- Ti-substituted SnO$_2$ (P42/mnm, 3.12% of the Sn sublattice, dopant concentration 8.6×10²⁰ cm⁻³), periodically doped with neutral impurities, r2SCAN cell parameters from before doping, excluding SOC: TASK on r2SCAN geometries (remark: not checked against measurements) mean energy of the second-lowest Ti d level in the conduction band (above the valence band edge) 3.84 eV, bottom of the second-lowest Ti d level in the conduction band (above the valence band edge) 3.80 eV, top of the second-lowest Ti d level in the conduction band (above the valence band edge) 3.87 eV, filling of the second-lowest Ti d level in the conduction band 0.0 %, share on Ti of the second-lowest Ti d level in the conduction band 87 %